| formula | symmetry | system | functional | remark | result |
|---|---|---|---|---|---|
| gas-phase dissociation MoCpCl(CO)3⁻ → MoCpCl(CO)2⁻ + CO | - | - | ωB97M-V//ωB97X-D3(BJ) | not checked against measurements | dissociation energy at 0 K 0.51 eV |
| (111)-oriented diamond with hydrogen termination (one H per topmost C) | - | band of the C-H stretch of CH bonded to three C (4 modes per cell) at the reacting site before the step C-H* + SiMe3(NMe2) → C-SiMe3* + HNMe2, slab model with a cell area of 0.9 nm² | PBEsol | - | harmonic wavenumber (intensity-weighted mean) 2864 cm-1 |
| gallium mononitride | No. 186 | Si on Ga's site at the threading screw (c-type) dislocation, screw dislocation, b = [0001], line parallel to b, lowest-energy core configuration found, 1 defect per 10.4 Å of dislocation length | HSE06 on r2SCAN geometries | the same calculation in r2SCAN missed its lab check in Si | binding energy to the dislocation (positive if they attract, Fermi level 1.36 eV above the valence band) 0.48 eV; binding energy to the dislocation (positive if they attract, Fermi level 3.07 eV above the valence band) 1.35 eV |
| unpassivated AlN(10-10) surface | - | etch step HBr(g) → Br (on 1 Al) + H (on 1 N) (HBr splitting its H-Br bond, starting over Al and N), lateral cell size: 0.93 nm² | r2SCAN+rVV10 | - | zero-point correction to the reaction energy (from the separated reactants to the product) 0.17 eV |
| clean W(110) | - | reaction Mo(CO)6 → Mo(CO)5* + CO* at a full inhibitor layer of ethanethiol (bound by EtSH → C2H5S* + ½ H2; 6.1 per nm²), 10 Pa gas pressure, 1.48 nm² cell | transition-state theory on rev-vdW-DF2//r2SCAN+rVV10 | not checked against measurements; the inhibitors move aside, over an unknown barrier; with estimated vibrations | Arrhenius activation energy of the reaction from the adsorbed state (250 °C) 2.62 eV; log10 of the rate constant of the reaction from the adsorbed state in s⁻¹ (250 °C) -15.2; log10 of the reverse rate constant in s⁻¹ (250 °C) -8.2; log10 of the reaction probability per collision (250 °C) -30.3 |
| GaN(0001) with H background coverage around the reaction site | - | reaction NH3(g) + CH3* → NH2* + CH4(g) (exchange with a surface group; the molecule's H atom bonds to the surface group's C atom, and the rest of the molecule stays on the surface) at a surface In atom next to Ga, θ(H) = 3/4, H adsorbed on a neighbouring Ga atom, in-plane cell area 1.05 nm² | RPBE//r2SCAN+rVV10 | not checked against measurements | activation barrier (from the adsorbed state) 1.48 eV; transition-state energy (relative to the separated reactants) 0.40 eV; reverse barrier (from the adsorbed products) 0.85 eV |
| rock salt Al0.67Sc0.33N with In on 2.08% of the cation sites | - | stress-free, one quasi-random Al31Sc16InN48 cell | HSE06 on r2SCAN+rVV10 geometries | the same calculation in r2SCAN+rVV10 missed its lab check | energy relative to the wurtzite phase 124.4 meV per formula unit |
| gaseous RhH(PF3)4⁻ | - | doublet, anion of: hydridotetrakis(trifluorophosphine)rhodium | ωB97X-D3(BJ) | - | zero-point energy 1.264 eV |
| gaseous PbI4 | - | name: lead tetraiodide | ωB97M-V//ωB97X-D3(BJ) | not checked against measurements; probably a little low, as the bonds to iodine come out too short | vertical electron affinity 2.75 eV; anion vertical detachment energy 3.74 eV |
| otherwise H-covered Si(001)-2×1 | - | reaction C2H2(g) → C2H2* (addition to dangling bonds; one C atom bonds to each site) at the two atoms of one dimer (bare Si and bare Si), 2.36 nm² cell | HSE06-D3(BJ)//r2SCAN+rVV10 with a CCSD(T) cluster correction | not checked against measurements | adsorption energy before reaction (negative if bound) -0.28 eV; reaction energy (from the separated reactants to the product) -2.94 eV |
| CH3O* → HCHO* + H* on Mo(110) | - | - | harmonic transition-state theory on RPBE//rev-vdW-DF2 | - | log10 of the forward rate constant in s⁻¹ (200 °C) 4.0; log10 of the forward rate constant in s⁻¹ (300 °C) 5.6; log10 of the forward rate constant in s⁻¹ (400 °C) 6.6; log10 of the backward rate constant in s⁻¹ (300 °C, per site at unit coverages) 3.9 |
| clean Cu(111) | - | Si atom (bonded to 3 H and N) of intact adsorbed trisilylamine, areal coverage of 1.14 per square nanometer | r2SCAN ΔSCF on r2SCAN+rVV10 geometries | not checked against measurements | core-level Si 2p3/2 binding-energy shift (relative to Si bonded to 3 H and N in gaseous SiH3(NSi2H6), after adding the adsorbate-free surface's work function) -1.17 eV; initial-state part of the Si 2p3/2 shift (relative to Si bonded to 3 H and N in gaseous SiH3(NSi2H6), after adding the adsorbate-free surface's work function) 0.97 eV; final-state (screening) part of the Si 2p3/2 shift (relative to Si bonded to 3 H and N in gaseous SiH3(NSi2H6), after adding the adsorbate-free surface's work function) -2.14 eV |
| (101) surface of α-cristobalite SiO2 with a single-silanol density of 4.9 nm⁻² | - | C atom (in C8H11O2Si; bonded to 2 C and Si) of the adsorbed product of the step O-H* + SiPh(OMe)3 → O-SiPh(OMe)2* + MeOH, areal coverage of 0.61 per square nanometer | HSE06 ΔSCF on r2SCAN+rVV10 geometries | not checked against measurements; the product may have lower forms | core-level C 1s binding-energy shift (relative to C bonded to 2 C and Si in gaseous SiPh(OMe)3) 0.30 eV |
| *Ti(NH)I3 → *Ti(NH)I2 + *I on the N/Ti-terminated TiN(100) facet | - | - | harmonic transition-state theory on optB88-vdW//rev-vdW-DF2 | the same calculation in rev-vdW-DF2 missed its lab check on barriers | log10 of the forward rate constant in s⁻¹ (200 °C) 8.1; log10 of the forward rate constant in s⁻¹ (300 °C) 8.9; log10 of the forward rate constant in s⁻¹ (400 °C) 9.4; log10 of the backward rate constant in s⁻¹ (300 °C, per site at unit coverages) 11.0 |
| polar orthorhombic (Pca21) HfO2 with Gd on 12.5% of the cation sites, Ge on 6.25% of the cation sites and compensating vacancies on 3.12% of the O sites | - | stress-free, one quasi-random Hf26Gd4Ge2O62 cell | r2SCAN+rVV10 | not checked against measurements | lattice constant a 5.237 Å; lattice constant b 5.083 Å; lattice constant c 5.100 Å |
| YAG (yttrium aluminium garnet) | No. 230 | indium on the yttrium site (InY) | DD-RSH-CAM | this charge state isn't settled | distance from the In atom to its nearest neighbour, O (charge +2) 2.16 Å; displacement of the In atom from the lattice site (charge +2) 0.34 Å; distance from the In atom to its nearest neighbour, O (charge +1) 2.16 Å; displacement of the In atom from the lattice site (charge +1) 0.32 Å; distance from the In atom to its nearest neighbour, O (charge 0) 2.22 Å; displacement of the In atom from the lattice site (charge 0) 0.00 Å |